r²SCAN+rVV10 with HSE06 band edges + a hydrogenic model with r²SCAN's band mass predicts that Be on In's site in zinc-blende InSb (F-43m) (in the growth that favours it most, with chemical potentials relative to the elements of 0 eV for Be and -0.41 eV for In) (remark: an unsure finite-size correction; not checked against measurements) has a formation energy with Fermi level at valence band top (charge 0) of 0.70 eV.
HSE06 ΔSCF on r²SCAN+rVV10 geometries gives a C atom (in C12H31GaN3; bonded to 3 H and C; C-C 1.53 Å; one of 5 alike) of reacted Ga(NEt2)3 (turned into C12H31GaN3 (with H from the slab, on O)) on SiO2(101) (α-cristobalite, single SiOH: 4.9 nm⁻²) (areal coverage of 0.61 per square nanometer) (remark: its lab check passed, but had no case like this; other products may be lower) a core-level C 1s binding energy (from the vacuum level of the adsorbate-free surface, calibrated to one measured line) of 290.38 eV.
r2SCAN meta-GGA gives the point defect Si_Al in α-Al2O3 (total magnetization (μB): 1 for q = 0, 0 for q = -1, metastable minimum for q = 0) (remark: it has rearranged away from the named sites; one charge is never the lowest (negative U); this method missed its lab check) a transition level above valence band (0/-1) of 5.04 eV and a transition level below conduction band (0/-1) of 2.11 eV.
r2SCAN meta-GGA predicts that N on O's site in anatase TiO2 (I41/amd) (net spin 2 μB at charge +3 and 1 μB at charge +2, in a metastable form at charge +3) (remark: one charge is never the lowest (negative U); a lower electronic state was found; one vibration describes it poorly; from an extrapolated curve; such barriers missed their lab check, and real ones can be far lower) has a Marcus capture barrier (electron capture at charge +3) of 0.08 eV.
r2SCAN meta-GGA gives an O atom (neighbours Ga at 1.83 Å (which has 4 O), Zn at 1.92 Å (4 O), Zn at 2.03 Å (4 O), Zn at 2.14 Å (3 O); 2.46 Å from the defect) at an O vacancy (charge 0; the missing O was bonded to 1 Ga and 2 Zn; nearest metals Zn at 1.6 Å, Zn at 1.6 Å, Ga at 2.4 Å, Zn at 2.7 Å and Zn at 2.8 Å) in Ga-Zn-O in the amorphous phase (Ga:Zn at. ratio 1:5) (remark: not checked against measurements; a learned potential made the glass; with the core hole its sign may differ) an initial-state O 1s binding-energy shift (relative to its element's mean in the defect-free film) of 0.54 eV and an initial-state O 1s binding-energy shift (relative to the same atom without the defect) of 0.42 eV.
HSE06 ΔSCF on r²SCAN+rVV10 geometries predicts that an N atom (in C6H16NSi; bonded to 2 C and Si) of reacted SiH3(NiPr2) (split into C6H16NSi (on Hf and O) and H (on Hf)) on pristine monoclinic HfO2(001) (areal coverage of 0.95 per square nanometer) (remark: its lab check passed, but had no case like this; the surface is metastable, as it has a lower form; other products may be lower) has a core-level N 1s binding energy (from the vacuum level of the adsorbate-free surface, calibrated to one measured line) of 403.86 eV.
harmonic transition-state theory on rev-vdW-DF2 gives the reaction PtO(Cp)* → PtO* + (Cp)* on Pt(111) (remark: this method missed its lab check on barriers; an adsorbate's ring lies on the surface, and has nearly left its metal) a log10 of the forward rate constant in s⁻¹ (200 °C) of 6.2, a log10 of the forward rate constant in s⁻¹ (300 °C) of 7.4 and a log10 of the forward rate constant in s⁻¹ (400 °C) of 8.3.
r²SCAN ΔSCF gives an In atom (neighbours O at 2.06, 2.08, 2.10, 2.15 and 2.26 Å; nearest metal Zn at 3.05 Å; 2.67 Å from the defect) at interstitial H (charge +1; as a hydroxyl; nearest metals Zn at 2.5 Å, In at 2.6 Å, In at 2.7 Å, Zn at 2.9 Å and In at 3.1 Å) in amorphous oxide with a metal composition of In:Ga:Zn = 2:1:2 (remark: not checked against measurements; a learned potential made the glass; without the cell's charged background, about 0.2 eV higher per unit of positive charge) a core-level In 3d binding-energy shift (relative to its element's mean in the defect-free film) of 0.14 eV.
r²SCAN on a learned potential's geometries gives an additional H atom in a-Ru70Ta30 (averaged over cells) (remark: a learned potential made the glass; too high, as those sites weren't relaxed in DFT) a median energy of its other sites above the most stable of 0.53 eV.
DFT (PBEsol) predicts that a perovskite (BaZrO3)_8 cell with 1 O missing and Al occupying 2 of the Zr positions (lowest-total-energy arrangement found, relaxed lattice and positions, Amm2, c ≥ b ≥ a in pseudocubic axes) (remark: the same calculation in r2SCAN+rVV10 missed its lab check) has a soft-mode frequency along a of 125 cm-1, a soft-mode frequency along b of 125 cm-1, a soft-mode frequency along c of 110 cm-1, a soft-mode share of the ionic permittivity along a of 0.13, a soft-mode share of the ionic permittivity along b of 0.13 and a soft-mode share of the ionic permittivity along c of 0.52.
DD-PBE0 on HSE06 geometries predicts that the vanadium interstitial in zinc-blende Si0.5Ge0.5 (an ordered alloy, charge +1, spin 2, about Td symmetry, nucleus: Ge with 4 Si at 2.40 to 2.46 Å and 1 V at 2.81 Å, 2.81 Å from the atom with the most spin, mean of 6 alike) (remark: the ground state is unsure; a mean over unlike nuclei or directions; the isotropic part lacks core polarization) has an isotropic ⁷³Ge hyperfine coupling a of 1.24 MHz and an axial ⁷³Ge hyperfine coupling b (A∥ = a + 2b) of -1.01 MHz.
HISS predicts that a missing O atom near the SiO2-on-4H-SiC interface on the polar faces (model 3) (0.6 Å into the amorphous SiO2 from interface 2, the C face, (000-1), of 4H-SiC against SiO2, total charge +1, reaction: among the atoms of Si-H-C, a step that breaks C-H and Si-H and forms C-Si and O-H) (remark: one path at one site in one model; a more direct path may be much lower; the reactants have a lower arrangement; not checked against measurements) has a forward barrier of 0.77 eV.
DD-PBE0 on HSE06 geometries gives Mg on Al's site next to a vacancy of N in wurtzite AlN (P63mc) (charge -1, spin 1/2, about Cs symmetry, nucleus: N with 3 Al at 1.85 Å and 1 Mg at 2.07 Å, 4.87 Å from the atom with the most spin) an isotropic ¹⁴N hyperfine coupling a of 3.65 MHz, an axial ¹⁴N hyperfine coupling b (A∥ = a + 2b) of 0.33 MHz, a quadrupole coupling eQVzz/h of ¹⁴N of -0.45 MHz and a net spin on the atom (in its Voronoi cell) of 0.007 electrons.
TASK predicts that Al on Si's site near the interface of SiO2 on the polar faces of Al0.25Ga0.75N (1.9 Å into the amorphous SiO2 from interface 2, the N face, (000-1), of Al0.25Ga0.75N against SiO2, at a site bonded to 1 N + 3 O) (remark: one site in one model; includes a wider rearrangement of the stack; involves a charge at which the stack's own anions bond to each other; the same calculation in HSE06 missed its lab check) has a transition level above valence band of Al0.25Ga0.75N (+1/0) of 0.07 eV.
rev-vdW-DF2 gives the band of the symmetric Si-Cl stretch of Cl bonded to Si (mixed with the skeletal bend at Si bonded to two Cl, O and Si; Si-Si stretch of Si bonded to three Cl and Si; the 3rd highest in wavenumber of 3 such; one mode per cell) at the reacting site after the step O-H* + Si2Cl6 → O-Si(SiCl3)Cl2* + HCl (SiCl3 = trichlorosilyl) on amorphous InGaZnO4 with 6.9 OH per nm² (1.2 nm² cell) (remark: not checked against measurements; one small patch, and a learned potential made the glass; the product may have lower forms) an infrared intensity (per cell, field normal to the surface) of 6.1 km/mol.
r²SCAN ΔSCF on HSE06 geometries gives a Zr atom (bonded to 6 O at 2.02 to 2.52 Å and 1 F at 2.12 Å; bonded to the added F; 1.4 Å into the orthorhombic Hf0.5Zr0.5O2 from the interface) at an O vacancy with added F (charge +1; 0.4 Å into the orthorhombic Hf0.5Zr0.5O2 from the interface) in a stack of o-phase Hf0.5Zr0.5O2(100) on an amorphous SiO2 layer (remark: atoms' shifts narrowly missed their lab check; one small model of the interface; the alloy is an ordered stand-in) a core-level Zr 3d binding-energy shift (relative to the mean line inside the orthorhombic Hf0.5Zr0.5O2 without the defect) of 0.74 eV.
HSEsol predicts that v_Mg–Ga_Mg in rock-salt MgO (ground-state configuration in each charge state) (remark: not checked against measurements) has a lowest principal value of the elastic dipole (positive if it expands the crystal) (charge -1, Fermi level at the valence band top) of -0.8 eV, a middle principal value of the elastic dipole (positive if it expands the crystal) (charge -1, Fermi level at the valence band top) of 0.8 eV and a highest principal value of the elastic dipole (positive if it expands the crystal) (charge -1, Fermi level at the valence band top) of 1.1 eV.
r²SCAN on HSE06 geometries gives Mg_Si–Mg_Si in 4H-SiC (4H polytype, charge 0, spin 2, on the hexagonal site of Si and the quasi-cubic site of Si, about C1 symmetry, nucleus: Mg with 4 C at 2.06 to 2.13 Å, part of the defect, 2.06 Å from the atom with the most spin) (remark: a state with opposed spins is lower; the ground state is unsure; the isotropic part lacks core polarization) an isotropic ²⁵Mg hyperfine coupling a of 3.13 MHz and an axial ²⁵Mg hyperfine coupling b (A∥ = a + 2b) of 0.59 MHz.
PBEsol on HSE06 geometries predicts that a regular Si-Si bond with added H and OH (charge 0; 1.0 Å into the Si from the interface; nearest its centre are O at 1.0 Å, H at 1.4 Å and Si at 1.5 Å) in a stack of nitrided SiO2/Si(001) (remark: atoms' shifts narrowly missed their lab check; one small model of the interface) has an initial-state Si 2p binding-energy shift caused by the defect (one atom 3.0 Å from the defect's centre) of 0.04 eV, an initial-state Si 2p binding-energy shift caused by the defect (one atom 3.5 Å from the defect's centre) of 0.08 eV, an initial-state N 1s binding-energy shift caused by the defect (one atom 3.5 Å from the defect's centre) of -0.04 eV, an initial-state Si 2p binding-energy shift caused by the defect (one atom 3.7 Å from the defect's centre, the lower in value of 2 sorts there) of -0.08 eV, an initial-state Si 2p binding-energy shift caused by the defect (one atom 3.7 Å from the defect's centre, the higher in value of 2 sorts there) of 0.17 eV and an initial-state Si 2p binding-energy shift caused by the defect (one atom 3.8 Å from the defect's centre) of 0.01 eV.
harmonic transition-state theory on r²SCAN+rVV10//rev-vdW-DF2 predicts that the reaction CH3OH* → CH3O* + H* on Ru(0001) precovered with 5.9 O per nm² (1.02 nm² cell) (remark: the same calculation in rev-vdW-DF2 missed its lab check on clean surfaces' barriers; any barrier to entering the layer is left out) has a log10 of the reaction probability per collision from the gas (300 °C, if the layer doesn't block it) of -1.6.
r²SCAN+rVV10 predicts that the band of the bend of NH bonded to two Si (the lower in wavenumber of 2 such; one mode per cell) at the reacting site before the step N-H* + Hf(NMe2)4 → N-Hf(NMe2)3* + HNMe2 on β-Si3N4(0001) (NH2: 6.0 nm⁻², NH: 6.0 nm⁻²) (in-plane cell area of 1.5 nm²) (remark: not checked against measurements) has an infrared intensity (per cell, field normal to the surface) of 0.1 km/mol.
r²SCAN ΔSCF on r²SCAN+rVV10 geometries predicts that an Al atom (bonded to 3 C, and to F of the surface) of intact adsorbed AlMe3 on Si(100)-(2×1):F with F–Si–Si–F dimers (areal coverage of 0.85 per square nanometer) (remark: not checked against measurements; at best metastable, as a reacted form is lower) has a core-level Al 2p3/2 binding-energy shift (relative to Al bonded to 3 C in gaseous AlMe3) of -1.24 eV, an initial-state part of the Al 2p3/2 shift (relative to Al bonded to 3 C in gaseous AlMe3) of 0.26 eV and a final-state (screening) part of the Al 2p3/2 shift (relative to Al bonded to 3 C in gaseous AlMe3) of -1.50 eV.
PBE0-D3(BJ)//ωB97X-D3(BJ) gives the gas-phase ion-pair formation e⁻ + Hf(NMe2)3(OAc) → Hf(NMe2)2(OAc)⁺ + NMe2⁻ + e⁻ (remark: not checked against measurements) a thermochemical threshold energy at 0 K of 8.45 eV.
r2SCAN meta-GGA predicts that Nb migration by the interstitial mechanism in CoSi2 (Fm-3m) has a Bader charge of Nb (at the transition state) of 0.81 e, a magnetic moment of Nb (at the transition state) of 0 μB, a relaxation volume (at the transition state) of 16.7 Å³, a shortest Nb-Si distance (at the transition state) of 2.39 Å and a shortest Nb-Co distance (at the transition state) of 2.83 Å.
LAK on r²SCAN geometries gives a Ga atom (bonded to 4 O; 3.18 Å from the defect) at interstitial H (charge +1; as a hydroxyl; nearest metals Zn at 2.4 Å, Zn at 2.5 Å, Zn at 2.7 Å, Zn at 2.8 Å and Ga at 3.1 Å) in amorphous oxide with a metal composition of In:Ga:Zn = 3:1:2 (remark: such values missed their lab check; a learned potential made the glass) a quadrupole coupling C_Q of ⁷¹Ga of 22.7 MHz.
HSE06 on r²SCAN geometries gives a Zn atom (bonded to 4 O at 1.96 to 2.09 Å) in Ga-Zn-O in the amorphous phase (Ga:Zn at. ratio 1:1) (sample 4, generated by quenching, no defect introduced) (remark: such values missed their lab check; a learned potential made the glass) a quadrupole coupling C_Q of ⁶⁷Zn of 13.0 MHz.
r²SCAN+rVV10//rev-vdW-DF2 predicts that the reaction Ir(Me-amd)(CO)2* → Ir(CO)2* + Me-amd* on Ir(111) precovered with 1.9 Me-amd per nm² (1.61 nm² cell, Me-amd: N,N'-dimethylacetamidinate) (remark: the same calculation in rev-vdW-DF2 missed its lab check on clean surfaces' barriers; DFT didn't follow the whole path) has an activation barrier from the adsorbed reactant of 0.32 eV, an energy of the transition state relative to the gas-phase reactant of -3.44 eV and an energy of the transition state less that on the clean surface, both relative to the gas of 0.27 eV.
DFT (PBEsol) predicts that Hf0.5Zr0.5O2:Tm (Pca2₁, 12.5% cation-site substitution, 3.12% of O sites vacant for charge balance) (zero external stress, random alloy modelled by one Hf14Zr14Tm4O62 SQS) (remark: not checked against measurements) has a lattice constant a of 5.240 Å, a lattice constant b of 5.067 Å and a lattice constant c of 5.111 Å.
rev-vdW-DF2//r²SCAN+rVV10 predicts that the reaction HI(g) → I(surface) + 1/2 H2(g) on initially clean TiN(100) after adsorption of 8.4 I atoms per nm² (surface area of 0.71 nm² per cell) (remark: not checked against measurements) has a mean reaction energy (from zero up to this coverage) of -1.19 eV.
transition-state theory on r²SCAN+rVV10 gives the etch step F2(g) → F (on 1 O) + F (on 1 W) (F2 breaking its F-F bond) on bare (001) surface of monoclinic WO3 (surface area of 1.08 nm² per cell) (remark: not checked against measurements; a lower path may exist) a log10 of the rate of crossing the barrier in s⁻¹ (from the gas at 1 Torr, per free site, 25 °C) of 4.9, a log10 of the rate of crossing the barrier in s⁻¹ (from the gas at 1 Torr, per free site, 250 °C) of 3.6, a log10 of the rate of crossing the barrier in s⁻¹ (from the gas at 1 Torr, per free site, 600 °C) of 3.1, a log10 of the rate constant of crossing the barrier in s⁻¹ (from the adsorbed state, 25 °C) of 9.7, a log10 of the rate constant of crossing the barrier in s⁻¹ (from the adsorbed state, 250 °C) of 10.3 and a log10 of the rate constant of crossing the barrier in s⁻¹ (from the adsorbed state, 600 °C) of 10.7.
r2SCAN meta-GGA predicts that a Zn atom (bonded to 4 O; to 5 O without the defect; 2.87 Å from the defect) at an O vacancy with one H 2.9 Å away (charge -1; as H on metal; the missing O was bonded to 1 In and 3 Zn; the metals nearest to the vacant site are Zn at 1.5 Å, Zn at 1.6 Å, Zn at 1.9 Å, In at 2.7 Å and In at 2.9 Å) in In-Zn-O in the amorphous phase (In:Zn at. ratio 1:2) (remark: such values missed their lab check; a learned potential made the glass; metals trap two of the electrons, and in HSE06 such forms are almost never as stable as charge +1) has a quadrupole coupling C_Q of ⁶⁷Zn of -18.4 MHz and a field-gradient asymmetry η of 0.65.
r2SCAN meta-GGA gives an O atom (bonded to 3 In and 1 Zn; to 3 In without the defect; 3.53 Å from the defect) at an O vacancy (charge 0; the missing O was bonded to 2 In and 2 Zn; nearest metals Zn at 1.7 Å, In at 1.8 Å, In at 2.1 Å, Zn at 2.3 Å and Zn at 3.0 Å) in In-Zn-O in the amorphous phase (In:Zn at. ratio 1:1) (remark: such values missed their lab check; a learned potential made the glass) a quadrupole coupling C_Q of ¹⁷O of -1.73 MHz and a field-gradient asymmetry η of 0.81.